Simulation summary

Compound; Case; Theory; Remark; Result
Al-terminated θ-CuAl2(001) with one Cu atom 3.5 Å below the surface replaced by W; -; rev-vdW-DF2; -; "height of W above the clean surface's top atoms -3.17 Å; displacement of W from the lattice site 0.30 Å; distance from W to the nearest Al 2.54 Å; distance from W to the nearest Cu 2.69 Å; Bader charge of W -2.84 e; largest displacement of a host atom 1.05 Å"
(2×1) Si(001) with H termination everywhere else; band of the bend of GeH bonded to Ge and two Si (2 modes per cell) at the reacting site after the step SnH4(g) → SnH3* + H* (at the two atoms of one dimer (bare Ge and bare Ge)), cell covering 2.4 square nanometres; rev-vdW-DF2; the product may have lower forms; harmonic wavenumber (intensity-weighted mean) 539 cm-1
polar orthorhombic (Pca21) ZrO2 with Pb on 9.38% of the cation sites and compensating vacancies on 4.69% of the O sites; stress-free, one quasi-random Zr29Pb3O61 cell; r²SCAN+rVV10; not checked against measurements; "Hill bulk modulus 160 GPa; Hill shear modulus 85 GPa"
BH2OC(CH3)(CHC(CH3)(O))(a) → BHOC(CH3)(CHC(CH3)(O))(a) + H(a) on cobalt(0001); -; rev-vdW-DF2; this method missed its lab check; "activation barrier from the adsorbed reactant 0.18 eV; energy of the transition state relative to the gas-phase reactant -1.47 eV"